Computed values

Formula, Symmetry, Case, Functional, Remark, Result
Ba3Pd2Zn4, "C2/m, monoclinic", "Mg(Zn) center (next to 1 Pd and 2 Zn), 1/12 substitution", BLYP, doubtful: it includes the strain energy of another functional's geometry, substitution energy 0.35 eV
YMn2Al2C, "P4/mmm, tetragonal", -, PBEsol, -, D(E) averaged from about 0.4 eV below to about 0.4 eV above E_F 0.543 states/eV per atom; degree of spin polarisation around E_F -13.94 %; maximum site-projected spin moment 0.932 Bohr magnetons
NaZnSeH, "R-3m, rhombohedral", "Vac(Se)⁰ center, 32-site supercell, all Δμ = 0 relative to the elemental phases", HSE06, doubtful: it includes the strain energy of another functional's geometry, energy of formation 3.83 eV
SrIr5Zn7, "C2, monoclinic", -, OFR2, -, D(E) averaged from about 0.4 eV below to about 0.4 eV above E_F 0.567 states/eV per atom